First-principles data

Q: What does DFT-r2SCAN give for the (111) face of manganese cobalt boride MnCo10B3 (Fm-3m)?
A: The E_ads of H2O (r2SCAN) is -0.55 eV.

Task: estimate the DFT-r2SCAN result for the (0001) face of Rh-Ir-Cu compound Rh2Ir2Cu (R-3m).
Answer: E_ads of H2O (r2SCAN) -0.51 eV, E_ads of NH3 (r2SCAN) -1.03 eV and adsorption energy of H2O relative to that of NH3 at the r²SCAN level 0.52 eV

Q: What does DFT-r2SCAN give for the (110) surface of α-MoSi2 (I4/mmm) (slab: large)?
A: The E_ads of H2O (r2SCAN) is -0.66 eV, the E_ads of NH3 (r2SCAN) is -1.06 eV and the adsorption energy of H2O relative to that of NH3 at the r²SCAN level is 0.40 eV.

Q: What does DFT-r2SCAN give for the (116) surface of CoPt2 (I41/amd)?
A: The E_ads of H2O (r2SCAN) is -0.67 eV, the E_ads of NH3 (r2SCAN) is -1.05 eV and the adsorption energy of H2O relative to that of NH3 at the r²SCAN level is 0.37 eV.

Q: What does DFT-r2SCAN give for the (117) face of Co-Ir-Pd compound Co2IrPd4 (Amm2) (slab: large)?
A: The E_ads of H2O (r2SCAN) is -0.56 eV, the E_ads of NH3 (r2SCAN) is -1.15 eV and the adsorption energy of H2O relative to that of NH3 at the r²SCAN level is 0.59 eV.

Q: What does DFT-r2SCAN give for a B2CdIr5MgNi(201) slab (P2/m) (slab: large)?
A: The E_ads of H2O (r2SCAN) is -1.02 eV, the E_ads of NH3 (r2SCAN) is -1.37 eV and the adsorption energy of H2O relative to that of NH3 at the r²SCAN level is 0.35 eV.

Q: What does DFT-r2SCAN give for the (210) surface of OsRh15Ge8 (Pm) (slab: large)?
A: The E_ads of H2O (r2SCAN) is -0.74 eV, the E_ads of NH3 (r2SCAN) is -1.31 eV and the adsorption energy of H2O relative to that of NH3 at the r²SCAN level is 0.58 eV.

Q: What does DFT-r2SCAN give for the (115) face of Co-Ni compound Co7Ni3 (Amm2)?
A: The E_ads of H2O (r2SCAN) is -0.41 eV, the E_ads of NH3 (r2SCAN) is -0.73 eV and the adsorption energy of H2O relative to that of NH3 at the r²SCAN level is 0.32 eV.

Task: estimate the DFT-r2SCAN result for the (10-1) face of ruthenium silicide RuSi2 (C2/m) (slab: large).
Answer: E_ads of H2O (r2SCAN) -0.84 eV, E_ads of NH3 (r2SCAN) -1.41 eV and adsorption energy of H2O relative to that of NH3 at the r²SCAN level 0.57 eV

Task: estimate the DFT-r2SCAN result for the (21-31) face of calcium copper platinum oxide CaCu3Pt3O8 (R3) (slab: large).
Answer: E_ads of H2O (r2SCAN) -1.36 eV, E_ads of NH3 (r2SCAN) -2.17 eV and adsorption energy of H2O relative to that of NH3 at the r²SCAN level 0.81 eV

Q: What does DFT-r2SCAN give for the (100) surface of Pb12O17 (P2/m)?
A: The E_ads of H2O (r2SCAN) is -0.62 eV.

Q: What does DFT-r2SCAN give for the (010) surface of NaRh3O6 (Pmm2)?
A: The E_ads of H2O (r2SCAN) is -0.80 eV.